CuAu-ordered Ga2SbAs | r2SCAN+rVV10 | (001) surface energy (lowest-energy termination): 0.94 J/m²
Ni5Rh2Ga [P4/mmm], face: (0 0 1), element: Rh | r2SCAN | (001) surface energy (lowest-energy termination): 2.22 J/m² | Rh fraction of the (001) surface in top view: 51 %